Calculated properties

## [WF2(OH)3(H2O)]⁻ in aqueous solution, S = 1 state in an octahedral environment
B3LYP-D4/C-PCM with no outer waters results
W–F bond length: 2.045 Å
shortest W–O(hydroxo) bond distance: 1.949 Å
longest W–OH bond: 1.992 Å
W–OH2 bond length: 2.312 Å